Calculated properties

| crystal | space group | system | theory | remark | E_int of the pair (< 0 for attraction) [eV] |
|---|---|---|---|---|---|
| orthorhombic Zr₃Ti₅PN₇ | C222 | middle pair | r2SCAN meta-GGA | doubtful | 0.630 |
| NaMg7C12 | P1 | middle pair | GGA-PBEsol | - | 0.013 |
| monoclinic Y₄Zn₂Ge₂AsN₇ | Pm | large pair separation | DFT-LDA | doubtful: it includes the strain energy of another functional's geometry | 1.197 |
| triclinic In₃TiGa₅Sb₉ | P1 | short dopant–dopant distance | PBE0 | doubtful: it includes the strain energy of another functional's geometry | -0.020 |
| triclinic In₄Ga₂B₂As₇N | P1 | short dopant–dopant distance | HSE06 hybrid DFT | doubtful: it includes the strain energy of another functional's geometry | -0.112 |
| monoclinic La₆Sc₃Pd₂Ir₁₀Sb₉ | P2 | large pair separation | r2SCAN+SOC | doubtful: it includes the strain energy of another functional's geometry | 0.293 |
| monoclinic Sr₃V₂AsO₇ | Cm | short dopant–dopant distance | HSE06 hybrid DFT | doubtful: it includes the strain energy of another functional's geometry | -2.912 |
| rhombohedral Ca₆GaAu₇ | R3 | short dopant–dopant distance | r2SCAN meta-GGA | doubtful: the cells may differ in a second way, such as a distortion that only some of them made, so their differences needn't come from the stated change | -0.390 |
| rhombohedral Cd₂₅Fe₂S₂₇ | R3m | large pair separation | r2SCAN+rVV10 | doubtful: it includes the strain energy of another functional's geometry | -0.169 |
| orthorhombic Cd₆Hg₂PS₇ | Cmm2 | middle pair | MACE-MPA-0 (machine-learned potential) | - | 0.152 |
| monoclinic Hf₄W₂Al₅Sn | P2/m | large pair separation | HSE06 hybrid DFT | doubtful: it includes the strain energy of another functional's geometry | 0.154 |
| orthorhombic Nb₄TaIr₁₁ | Ama2 | large pair separation | mBEEF | doubtful: it includes the strain energy of another functional's geometry | 0.010 |
| monoclinic Mn₂NiPd₉Ga₂ | Cm | large pair separation | r2SCAN meta-GGA | doubtful | 0.089 |
| Ti8MoSi3C3 | Cmcm | far pair | DFT-LDA | doubtful: it includes the strain energy of another functional's geometry | 0.169 |
| trigonal In₂AlGa₅As₆Sb₂ | P3m1 | middle pair | SevenNet-l3i5 (machine-learned potential) | - | -0.167 |
| trigonal Ti₇RhAl₄C₄ | P-3m1 | middle pair | PET-OMat-S (machine-learned potential) | - | 0.143 |
| Nb8FeS9 | P1 | middle pair | GGA-PBEsol | doubtful: the cells may be in different spin or electronic states, so their differences needn't come from the stated change | 0.175 |
| orthorhombic PdW₁₅ | Cmmm | middle pair | PET-MAD-S 1.6 (machine-learned potential) | - | 0.138 |
| monoclinic Mg₇BiTe₈ | Cm | short dopant–dopant distance | WC | doubtful: it includes the strain energy of another functional's geometry | -1.515 |
| triclinic Mg₆W₃O₁₄N | P1 | large pair separation | vdW-DF2 | doubtful: it includes the strain energy of another functional's geometry | 0.371 |
| orthorhombic Au₈Cu₇Mo | Cmmm | large pair separation | r2SCAN+SOC | doubtful: it includes the strain energy of another functional's geometry | -0.154 |
| orthorhombic SrHf₇C₈ | Fmmm | short dopant–dopant distance | GGA-PBEsol | doubtful | -0.419 |
| hexagonal Sr₈Cu₇Pd | P-6m2 | large pair separation | CHGNet 0.3.0 (machine-learned potential) | - | 0.026 |
| monoclinic Ag₄Cd₂Sn₂Te₇Se | Cm | middle pair | PET-OMAD-S+D3(BJ) (machine-learned potential) | - | -0.004 |